ZrRh6Ge4 (P-6m2), neutral Ge vacancy (9-fold site), 33-atom cell, from the pure elements by GGA-PBEsol -> E_f 3.49 eV
Al8Cu3Ru (Pm-3m, cubic), neutral Al antisite on the Cu site (Al(Cu)), 24-atom simulation cell, with respect to the elemental phases by PET-MAD-S 1.6 (machine-learned potential) -> E_f 0.82 eV